* LaLuSc₂O₆ (Pmc2₁), (211) surface plane: DFT-r2SCAN E_surf 1.31 J m⁻²
* ZrTi₃N₃ (Cm), (101) surface plane: DFT-r2SCAN E_surf 1.80 J m⁻²
* LaPdAs (P6₃/mmc), (101̄3) surface plane: DFT-r2SCAN E_surf 1.11 J m⁻²
* ScZr₂N₃ (P4/nmm), (111) surface plane: DFT-r2SCAN E_surf 1.80 J m⁻²
* GeSi (R3̄m), (112̄6) surface plane: DFT-r2SCAN E_surf 1.27 J m⁻²
* Cs₂S₂O₆ (P6₃mc), (112̄4) surface plane: r2SCAN+rVV10 (remark: perhaps lowered by a distortion) E_surf 0.38 J m⁻²
* dolomite CaMg(CO₃)₂ (R3̄), (101̄7) surface plane: DFT-r2SCAN E_surf 0.73 J m⁻²
* HfGe4S6 (R3c), (10-11) surface: r2SCAN+rVV10 (remark: perhaps lowered by a distortion) E_surf 0.22 J m⁻²
* Ag2Bi2WO7 (Cc), (310) surface: r2SCAN+rVV10 E_surf 0.75 J m⁻²
* NaNbTe₂ (P6₃/mmc), (0001) surface plane: DFT-r2SCAN E_surf 0.53 J m⁻²
* HfTi4Mo3 (R-3m), (10-17) surface: DFT-r2SCAN E_surf 2.28 J m⁻²
* Nb₅PS₄ (P6̄m2), (0001) surface plane: DFT-r2SCAN E_surf 1.13 J m⁻²
* Al₆TeO₁₂ (C2/m), (001) surface plane: DFT-r2SCAN E_surf 1.21 J m⁻²
* KCu3O2 (P-3m1), (0001) surface: r2SCAN+rVV10 (remark: may be polar) E_surf 0.73 J m⁻²
* Sc₂GaN₃ (Cmc2₁), (001) surface plane: DFT-r2SCAN E_surf 1.11 J m⁻²
* Ta2Os4ZnSn (P4/mmm), (100) surface: DFT-r2SCAN E_surf 2.54 J m⁻²
* ZnB2Se4 (I-4), (103) surface: DFT-PBEsol E_surf 0.48 J m⁻²
* stannite Cu2HgSiTe4 (I-42m), (101) surface: DFT-r2SCAN E_surf 0.35 J m⁻²
* Li8CuAg2AuSb4 (I-42m), (111) surface: DFT-r2SCAN (remark: may be polar) E_surf 0.54 J m⁻²
* RbBa₃O₂ (P2₁/m), (100) surface plane: DFT-r2SCAN E_surf 0.13 J m⁻²
* AgZn₂GaTe₄ (I4̄2m), (102) surface plane: DFT-r2SCAN E_surf 0.31 J m⁻²
* Li₂O (P4₂/mnm), (210) surface plane: DFT-r2SCAN E_surf 0.89 J m⁻²
* Rb6Cr7Te10 (Amm2), (140) surface: DFT-r2SCAN E_surf 0.18 J m⁻²
* SrGa4ThN6 (Cm), (010) surface, another cut: DFT-PBEsol E_surf 1.80 J m⁻²